Computed values

Within DFT (PBE), a (110)-oriented surface of InTl (No. 74) (5.6 Å film) is found to have an electron work function of 3.86 eV.

Within DFT (PBEsol), a (001)-oriented surface of MnP-type tungsten phosphide (No. 62) (9.3 Å film) is found to have an electron work function of 4.89 eV.

A sheet of ZnGe2SiTe2 (R3m) (2 layers) was studied in PBE+D3(BJ) (remark: doubtful), where its electron work function equals 5.63 eV.

A (10-10)-oriented surface of CdMg₂O₃ (No. 164) (10.6 Å film) was studied in DFT (LDA), where its electron work function equals 4.05 eV.

Within DFT (PBE), a (110)-oriented surface of CsCl-type PdMg (No. 221) (9.0 Å film) is found to have an electron work function of 4.05 eV.

Within PW91, a (111) thin film of zirconium (about 10 Å thick, with Ta for the outermost Zr) is found to have an electron work function of 4.73 eV.

A (100) thin film of MoTa (about 10 Å thick, with Ti for the outermost Ta) was studied in DFT (PBE), where its electron work function equals 3.63 eV.

A 2D sheet of Sn₂GeTe₂Se₄ was studied in DFT (r2SCAN), where its electron work function equals 5.38 eV.

Within DFT (PBE), a (010)-oriented surface of ordered W₀.₅Mo₀.₅ (No. 65) (4.5 Å film) is found to have an electron work function of 4.51 eV.

A (001) thin film of nickel monosilicide (about 8 Å thick, with Al for the outermost Si) was studied in DFT (LDA), where its electron work function equals 4.01 eV.

Within DFT (PBE), a (0001)-oriented surface of Sn₂W (No. 180) (7.5 Å film) is found to have an electron work function of 4.28 eV.

Within DFT (PBE), a (001)-oriented surface of Zr₂HfCN₂ (No. 71) (19.6 Å film) is found to have an electron work function of 2.41 eV.

Within DFT (PBEsol), a (111)-oriented surface of fluorite-type platinum dialuminide (10.2 Å film) is found to have an electron work function of 4.32 eV.

A 2D sheet of NbSTe (No. 160) (2 layers) was studied in rSCAN (remark: doubtful), where its electron work function equals 5.08 eV.

Within vdW-DF-C09, a (001)-oriented surface of MoW₂Si₆ (No. 21) (19.8 Å film) is found to have an electron work function of 4.21 eV.

Within WC, a (11-20)-oriented surface of SnPdNiAu (No. 156) (6.0 Å film) (remark: doubtful: the cells may differ in a second way, such as a distortion that only some of them made, so their differences needn't come from the stated change) is found to have an electron work function of 4.65 eV.

A (001)-oriented surface of ordered NiGe₀.₅Si₀.₅ (No. 11) (17.0 Å film) was studied in DFT (PBEsol), where its electron work function equals 4.51 eV.

Within optB88-vdW, a 2D sheet of NiClI (No. 160) (3 layers) (remark: doubtful) is found to have an electron work function of 4.78 eV.

A (001) film of CaSi (about 8 Å thick, with Y for the outermost Ca) was studied in DFT (PBE), where its electron work function equals 3.26 eV.

The (100) surface of TiW (Cmmm) (4.7 Å film) was studied in DFT (PBEsol), where its electron work function equals 3.71 eV.

Within DFT (PBEsol), a (11-20)-oriented surface of Ta₂HfO₆ (No. 164) (3.6 Å film) is found to have an electron work function of 3.39 eV.

Within DFT (PBEsol), an antimony-for-selenium substitution in a sheet of ordered InSe₀.₅S₀.₅ (25% Sb) (remark: doubtful) is found to have an electron work function of 5.33 eV.

The (110) surface of WGeSi (I4mm) (6.9 Å film) was studied in DFT (PBE), where its electron work function equals 4.30 eV.

A (001)-oriented surface of CuNi₂Ru₂ (No. 12) (16.1 Å film) was studied in DFT (PBE), where its electron work function equals 5.05 eV.